Computed values

Task: estimate the r²SCAN result for the titanium aluminum germanide TiAlGe in P-62m, no. 189.
Answer: density 5.182 g/cm³, mean distance to the nearest neighbour 2.545 Å, lattice constant a 6.717 Å, lattice constant c 3.629 Å and mean distance from the Ti site to its 11 nearest neighbours 2.845 Å